Formula; Symmetry; System; Theory; Remark; Result; observed
MgZnGa4O8; C2/m, #12; substitutional silicon on the gallium site (4-fold site), 1 out of 8; HSE; doubtful: it includes the strain energy of another functional's geometry; substitution energy 0.22 eV; -
PdAuAg4; C2/m, #12; -; optPBE-vdW; doubtful: it includes the strain energy of another functional's geometry; formation energy -0.06 eV/atom; -
Li4Ba3Bi4; C2/m, #12; substitutional germanium on the bismuth site (6-fold site), 1 out of 12; MACE-MPA-0 (machine-learned potential); -; substitution energy 1.45 eV; -
ScTlGeCl6; -; (11-20) thin film, slab thickness of about 10 Å, indexed in the ordered cell, Cl atoms nearest the surface replaced with I; N12-SX; -; computed smallest direct gap 4.032 eV; -
TiVO4; Imm2; -; LDA+U; -; magnetic moment 0.17 μB/atom; -
CuCr2Te4; I41/amd, #141; -; GGA-PBEsol; -; "density of states within about 0.4 eV of the Fermi level 0.296 states/eV per atom; spin polarisation near the Fermi level 41.18 %; largest spin moment on one atom 2.892 μB"; CuCr2Te4 (spinel, Fd-3m): ordered moment 3.1118 μB (for Cr, 4.2 K, B site)
FePd3Ag; C2/m; -; PET-OMat-S (machine-learned potential); -; bulk modulus 135 GPa; -
cobaltite (CoAsS); -; (010) surface, thickness t = 11.0 Å; PBEsol+U; -; computed band gap 0.29 eV; bulk CoAsS (cobaltite, Pca21): band gap 0.6 eV (298 K)
TaPd2Au; Fmmm, #69; -; HSE; -; volume 15.7 Å³/atom; -
Ti2Ru3Ni2Al3 (110); C2/m, #12; thickness t = 8.0 Å; r²SCAN; -; "mean distance to the nearest neighbour 2.463 Å; distance between the film's outermost nuclei 7.043 Å; shortest distance between two atoms 2.391 Å"; -
Cu2MoSe4; I-42m, #121; isolated sheet, 1-layer; DFT-LDA; -; electron effective mass 1.00 m_e; -
BaRh2Si2 (010); P21/c, #14; thickness t = 13.3 Å; HSE; -; density of states within about 0.2 eV of the Fermi level 0.278 states/eV per atom; -